Simulation summary

## luberoite (Pt$_5$Se$_4$)
r2SCAN results
K$_0$: 144 GPa

## Cr$_2$Sb$_2$O$_{11}$ (#155)
r²SCAN+U results
K$_0$: 23 GPa

## CaGd$_2$Te$_4$ (#10)
r²SCAN+rVV10 results
K$_0$: 36 GPa

## MgSiAsP (#24)
r2SCAN results
K$_0$: 72 GPa